crystal & system & functional & remark & result \\
\hline
a-Si$_{3}$N$_{4}$ surface at coverages of 4.3 nm⁻² for NH$_{2}$ and 4.3 nm⁻² for NH & O atom (bonded to O, and to N of the surface) of intact adsorbed O3, coverage 0.86 per nm² & r2SCAN on r2SCAN+rVV10 geometries & one small patch, and a learned potential made the glass; the surface is metastable, as it has a lower form; at best metastable, as a reacted form is lower; less sure, as electrons probably drifted into a level that the hole pulls down & Bader atomic charge q(O) in the core-hole final state, hole charge counted -0.21 e; Bader electron gain ΔN of the adsorbate in response to core ionization (overestimates the transferred charge) 0.62 \\
Si & interstitial Y (Y$_\text{i}$), charge 0, spin 3/2, about Td symmetry, nucleus: Si with 4 Si at 2.33 to 2.35 Å, 4.56 Å from the atom with the most spin, mean of 12 alike & DD-PBE0 on HSE06 geometries & the ground state is unsure; probably depends on the cell's size; the isotropic part lacks core polarization & isotropic ²⁹Si hyperfine parameter A$_{iso}$ -8.20 MHz; anisotropic ²⁹Si hyperfine constant b (A∥ = a + 2b) 0.04 MHz \\
amorphous In-Zn oxide (In:Zn = 1:3) & Zn atom (neighbours O at 1.98, 2.00, 2.02 and 2.04 Å; H at 1.77 Å; nearest metal Zn at 3.00 Å; 1.77 Å from the defect) at an O vacancy holding two H (charge +1; as two H on metals; the missing O was bonded to 4 Zn; nearest metals Zn at 1.7 Å, Zn at 2.0 Å, Zn at 2.5 Å, Zn at 3.2 Å and Zn at 3.5 Å) & r2SCAN meta-GGA & a learned potential made the glass; the structure isn't a minimum in HSE06; the isotropic part lacks core polarization; this form is never the stable one in HSE06 & a$_{iso}$(⁶⁷Zn) -49.4 MHz; smallest-magnitude ⁶⁷Zn A-tensor principal component -36.2 MHz; ⁶⁷Zn hyperfine principal value (intermediate in magnitude) -46.6 MHz; ⁶⁷Zn hyperfine principal value (largest in magnitude) -65.4 MHz \\
a-SiO$_{2}$ with a surface Si-CH$_{3}$ concentration of 4.1 × 10¹⁴ cm⁻² & etch step (*O)2Si(CH3)2 + HF(g) + NH3(g) → (*O)SiF(CH3)2 + *OH + NH3(g) (HF breaking the Si-O back bond, with NH3 as the proton's relay), at the Si that starts bonded to O at 1.64, O at 1.65, C at 1.84 and C at 1.85 Å, whose 1.64 Å bond breaks, 1.45 nm² cell & r2SCAN+rVV10 & may include the release of crowding strain; one patch of a glass that a learned potential made; one site of one small amorphous model & E$_{HOMO}$ of the reacted slab (E$_{vac}$ = 0, any gas product removed) -7.40 eV; lowest unoccupied energy level of the slab relative to vacuum after the reaction step and removal of any gaseous product -0.97 eV; Δμ$_{⊥}$ per cell (outward positive, post-step minus pre-step surface, any gas product gone) 0.15 e Å \\
the gas-phase dissociative electron attachment e⁻ + GaMe2(OH) → GaMe2⁻ + OH & - & ωB97M-V//ωB97X-D3(BJ) & not checked against measurements & 0 K thermochemical threshold energy 3.67 eV \\
reaction IrCl3* + Si* → IrCl2* + SiCl* on Si-terminated IrSi(011) (axes b < a < c) & - & rev-vdW-DF2 & the surface itself rearranges; a lower path, on which other bonds change too, may exist; the path may not begin at the reactant's pose & TS Ir···Cl distance (bond cleavage) 2.33 angstrom; r(Cl···Si) of the newly forming bond in the transition structure 3.13 angstrom; imaginary frequency of the transition state (magnitude, rigid slab) 26 cm^-1; transition-state net Bader charge of the adsorbate -1.19 e; ZPE correction to the forward barrier -0.01 eV \\
Ru(cyclo[CH2CHCHCHCHCH])(CO)3 adsorbed on Ru(0001) precovered with 7.5 CO per nm² & 1.59 nm² cell & rev-vdW-DF2 & this method missed its lab check on clean surfaces & formation energy relative to Ru(s), CH$_{4}$(g), H$_{2}$O(g) and H$_{2}$(g) 9.32 eV \\
exit-channel complex of the gas-phase RuCl₄ + SiH₃ → RuCl₃ + SiH₃Cl abstraction & multiplicity = 2 & r2SCAN-D4//ωB97X-D3(BJ) & not checked against measurements; a ground state's spin is unsure & enthalpy relative to the separated reactants at 298 K -266.5 kJ/mol \\